C9H11NO3 in P1, no. 1 was studied in DFT-LDA (remark: doubtful), where its hole mass (harmonic mean over directions) equals 6.020 m_e.

Within rSCAN, B5AlN4P2 in R3, no. 146 (+1% biaxial strain in the (0001) plane) is found to have a hole mass (harmonic mean over directions) of 0.828 m_e, an energy relative to the unstrained cell of 3.540 meV/atom and a mean in-plane stress, positive in tension of 6.500 GPa.

Within PBEsol+D3(BJ), B2Cl3I3 in P-6, no. 174 (remark: doubtful) is found to have a hole mass (harmonic mean over directions) of 2.554 m_e.

Within SCC-DFTB+LJ (tight binding), C30H12S4 in P-1, no. 2 (remark: doubtful) is found to have a hole mass (harmonic mean over directions) of 7.668 m_e.